crystal	symmetry	case	theory	remark	result	expt.
Pb2SiO4	I4/mmm	-	RPBE	doubtful: it includes the strain energy of another functional's geometry	formation energy -1.46 eV per atom	Pb2SiO4 (phase not stated): formation enthalpy = -329.3 kcal/mol (298 K)
In<sub>2</sub>Al<sub>2</sub>AsPSb<sub>2</sub>	Pmm2	uniaxially strained by -4.5% along [100]	PET-MAD-S 1.6 (machine-learned potential)	-	energy relative to the unstrained cell 12.81 meV/atom; uniaxial stress, positive in tension -3.172 GPa	-
gallium tantalum carbide (GaTaC<sub>2</sub>)	P6<sub>3</sub>mc	-	rSCAN	doubtful: it includes the strain energy of another functional's geometry	formation energy 0.12 eV per atom	-
rock-salt lithium chloride	-	P = 3 GPa	DFT (LDA)	-	calculated smallest direct gap 6.887 eV	LiCl (Fm-3m) at ambient pressure: band gap = 9.5 eV (approximate, exciton absorption not clearly separated, optical absorption)